First-principles data

When dissociative electron capture by gaseous SbClBr2 to give SbClBr + Br⁻ is calculated with PBE0-D3(BJ)//ωB97X-D3(BJ) (remark: not checked against measurements), the 0 K thermochemical threshold energy is -0.47 eV.
We ran DD-RSH-CAM on the H_As defect in zinc blende AsB and found that its shortest H–B bond length, q = +1 is 1.21 angstrom, its displacement of H from the lattice site in charge state +1 is 0.88 angstrom, its shortest H–B bond length, q = 0 is 1.19 angstrom, its displacement of H from the lattice site in charge state 0 is 0.96 angstrom, its shortest H–B bond length, q = -1 is 1.19 angstrom and its displacement of H from the lattice site in charge state -1 is 0.92 angstrom.
When wurtzite Al0.75Sc0.25N with Mg on 6.25% of the cation sites and compensating vacancies on 2.08% of the N sites (stress-free, one quasi-random Al33Sc12Mg3N47 cell) is calculated with PBEsol, the longitudinal acoustic velocity along c (open circuit) is 8.71 km s⁻¹.
When an F atom (bonded to W; one of 4 alike) of intact adsorbed WF6 on Ru(0001) with one hcp-bound O atom per four top-layer Ru atoms (2×2 periodicity) (adsorbed at a surface density of 0.99 × 10¹⁴ per cm²) is calculated with RPBE ΔSCF on r2SCAN+rVV10 geometries (remark: not checked against measurements; partly dissociated, with a bond stretched by over 18%; a bond of the surface opens), the chemical shift of the fluorine 1s binding energy relative to fluorine bonded to tungsten in WF6 vapour, corrected by adding the work function of the adsorbate-free surface is -4.52 eV.
When 2L WSe2 (3R, AbA/BcB) (biaxial strain of -4%, stacking sequence read from the bottom up, capital letters denote anions) is calculated with LDA (remark: not checked against measurements), the Ev vs. top-surface vacuum level is -5.235 eV and the EC − E_vac,top is -4.068 eV.
We ran B3LYP-D4/C-PCM on the first intermediate in Ge–Si bond rupture by aqueous NH2O⁻ attack on a Ge(SiH3)(OH)2–SiH3 cluster representing SiGe (3 further explicit waters, etchant at 1 mol/L, associative path; at this point: adduct) and found that its d(Ge–Si) for the bond to the leaving group is 2.402 angstrom.
We ran ωB97M-V//ωB97X-D3(BJ) on the gas-phase dissociative electron attachment e⁻ + GeMe3(tBu) → GeMe2(tBu)⁻ + CH3 (remark: not checked against measurements) and found that its 0 K thermochemical threshold energy is 2.10 eV.
We ran r2SCAN molecular dynamics on the recoil ejection of H from the surface of Si0.5Ge0.5(100), with OH on each dimer's Si and H on its Ge, on alternate sides of the row (outermost H coordinated to 1 O of the surface, one run after a 5.239 eV kick straight out along the normal, lateral cell area 1.22 nm², 0 K) and found that its peak magnitude of the restoring force acting on the H recoil is 5.39 eV/Å, its height gained by the hydrogen atom at the force maximum is 0.62 angstrom, its zenith angle of the direction of travel as the ejected H clears the surface is 59 degrees, its lateral translational energy of H upon detachment from the surface is 0.48 eV, its instantaneous kinetic energy of the substrate atoms as the H breaks clear is 0.22 eV and its displacement of the most displaced slab atom as the hydrogen atom clears the surface is 0.20 angstrom.
When ion-pair production in the gas phase (e + RhS2 → RhS⁺ + S⁻ + e) is calculated with ωB97M-V//ωB97X-D3(BJ) (remark: not checked against measurements; unsure, as CCSD(T) disagrees; a ground state's spin is unsure; a species has a lower, rearranged form), the 0 K thermochemical threshold energy is 9.02 eV.
We ran r2SCAN on an O atom (bonded to 2 In and 2 Ga; 1.99 Å from the defect) at an O vacancy holding two H (charge +2; as one H on metal and a hydroxyl; the missing O was bonded to 3 Ga; nearest metals Ga at 1.6 Å, Ga at 2.1 Å, Ga at 2.7 Å, Ga at 2.9 Å and In at 3.4 Å) in a-InGaZnO4 model prepared by cooling at 3 K/ps (remark: not checked against measurements; a learned potential made the glass; includes a lasting rearrangement of the glass; without the cell's charged background, about 0.2 eV higher per unit of positive charge; with the core hole its sign may differ) and found that its O 1s XPS binding energy shift (initial-state approximation) referenced to the mean of all O sites in the defect-free film is 0.01 eV and its O 1s binding energy shift in the initial-state approximation, relative to the same atom without the defect is 0.49 eV.
When an adlayer of Al(CH3) on Al/Ni-terminated NiAl(110) (0.94 nm² cell) is calculated with rev-vdW-DF2, the work function for an areal density of 1.1 adsorbates per nm² is 4.53 eV, the adsorbate Bader charge, averaged over the adlayer, at 1.1 adsorbates/nm² is 0.85 e, the work function for an areal density of 2.1 adsorbates per nm² is 4.38 eV, the adsorbate Bader charge, averaged over the adlayer, at 2.1 adsorbates/nm² is 0.91 e, the work function for an areal density of 3.2 adsorbates per nm² is 4.27 eV and the adsorbate Bader charge, averaged over the adlayer, at 3.2 adsorbates/nm² is 0.85 e.
We ran r2SCAN+rVV10 on perovskite-type SrTiO3 in which hafnium replaces 1 of the titanium atoms in 4 formula units ((001) film, +3% epitaxial strain, P2 structure) (remark: not checked against measurements; for one orientation of the dopants) and found that its mean distance between strontium and its coordinating neighbours is 2.758 angstrom, its minimum Sr bond distance d_min is 2.587 angstrom, its Sr-site ECoN is 10.4, its largest strontium shift from the ideal position is 0.17 angstrom, its mean distance between hafnium and its coordinating neighbours is 2.066 angstrom and its minimum Hf bond distance d_min is 2.034 angstrom.